WMnF6 (R-3), under biaxial strain of -0.8% in the (0001) plane | GGA-PBE | unit cell dimension a: 5.599 Å | lattice parameter c: 14.38 Å | volumetric mass density: 4.500 g cm⁻³ | mean nearest-neighbor separation: 2.004 Å | min. F–1NN distance: 1.987 Å | largest F–ligand distance in the first coordination shell: 2.121 Å
rock-salt TaC (Fm-3m) | GGA-PBE (remark: without LO-TO splitting) | top zone-centre optical mode: 544 cm^-1